First-principles data

Ag₃Au₈ (100) surface (space group C2/m, no. 12), 13.2 Å thick layer | HSE | work function: 4.73 eV
Hf₅N₆Y (010) surface (space group C2/m, no. 12), 14.5 Å thick layer | vdW-DF-cx | work function: 3.11 eV
Mo₄Ta₂TiW₂ (100) surface (space group C2/m, no. 12), 19.2 Å thick layer | HISS | work function: 4.34 eV
AgBa₄Ca (110) surface (space group P4/mmm, no. 123), 11.6 Å thick layer | HISS | work function: 2.33 eV
Ti2NiAl3 (space group P63/mmc), (10-10) surface, 8.8 Å film | HSE (remark: doubtful) | work function: 4.05 eV
MgNSc₂ (11-20) surface (space group P6₃/mmc, no. 194), 6.4 Å thick layer | GAM | work function: 3.11 eV
Al₂CoCu₂ (110) surface (space group I4mm, no. 107), 4.2 Å thick layer | HISS | work function: 4.63 eV
Ag₅Au₄In, thin (100)-oriented layer, around 7 Å in thickness, indices relative to the ordered structure's axes, outermost Ag exchanged for Cu | vdW-DF-C09 | work function: 4.61 eV
Mn2Fe (space group C2/c), (001) surface, 9.8 Å film | vdW-DF3-opt1 | work function: 5.23 eV
Ge₂Pd₃SiTi₃ (10-10) surface (space group P-62m, no. 189), 22.6 Å thick layer | r²SCAN | work function: 3.70 eV
BiN₂STi₄ (11-20) surface (space group P-6m2, no. 187), 4.8 Å thick layer | HSE12 | work function: 3.73 eV
AlPt, thin (110)-oriented layer, ~9 Å thick, outermost Al replaced by Si | DFT-LDA | work function: 5.16 eV
Sc2ZnN (space group Cmcm), (001) surface, 13.3 Å film | HSE | work function: 3.53 eV
SrAu2Ag2 (space group I4/mmm), (100) surface, 6.2 Å film | HSE | work function: 3.47 eV
O₄TiW (110) surface (space group I4₁md, no. 109), 9.5 Å thick layer | r²SCAN | work function: 4.71 eV
MoNb₂Ni (110) surface (space group P4/mmm, no. 123), 6.8 Å thick layer | HSE | work function: 4.49 eV
In₄Pd (101) surface (space group P4/nbm, no. 125), 6.4 Å thick layer | GGA-PBEsol | work function: 4.17 eV
Cu₇Ni₃ (110) surface (space group C2/m, no. 12), 10.2 Å thick layer | GGA-PBEsol | work function: 4.78 eV
InPdTi, thin (10-10)-oriented layer, ~8 Å thick, outermost In replaced by Mg | optB88-vdW | work function: 4.06 eV
AuPd₅ (010) surface (space group C2/m, no. 12), 16.6 Å thick layer | mBEEF | work function: 4.75 eV
I₆Mg₂Mn, neutral V_Mg in a sheet, 36-site supercell | r²SCAN | work function: 6.14 eV
UIr3 (space group Pm-3m), (111) surface, 9.2 Å film | r²SCAN | work function: 4.16 eV
Ca₂Ga₆Y (10-10) surface (space group P6/mmm, no. 191), 19.0 Å thick layer | GGA-PBEsol | work function: 4.07 eV
Fe₂Nd₂O₃Se₂ (100) surface (space group I4/mmm, no. 139), 3.9 Å thick layer | EV93 | work function: 4.02 eV
InS₃Si, neutral V_In in a sheet, 30-site supercell | r²SCAN (remark: doubtful) | work function: 5.63 eV
IrPd₂Zn₅ (100) surface (space group I4/mmm, no. 139), 9.7 Å thick layer | HSE | work function: 4.56 eV
Ta2Ni2GeSi (space group Pmc21), (010) surface, 7.1 Å film | r²SCAN | work function: 4.31 eV
CrIr₅ (010) surface (space group Cmmm, no. 65), 22.7 Å thick layer | HSE (remark: doubtful) | work function: 5.42 eV
AuCuGaSc (110) surface (space group F-43m, no. 216), 4.5 Å thick layer | EV93 | work function: 3.42 eV
Cu₂PdY₃ (110) surface (space group P4/mmm, no. 123), 7.3 Å thick layer | r2SCAN+rVV10 | work function: 3.31 eV
PtRh₃ (100) surface (space group I4/mmm, no. 139), 9.5 Å thick layer | r²SCAN | work function: 5.23 eV
V2PdAgS4 (space group P-3m1), (11-20) surface, 4.7 Å film | GGA-PBEsol | work function: 4.85 eV